Simulation summary

ScMg6Y in P4/mmm was studied in DFT-PBEsol (remark: without LO-TO splitting), where its highest Γ-point phonon frequency equals 244 1/cm.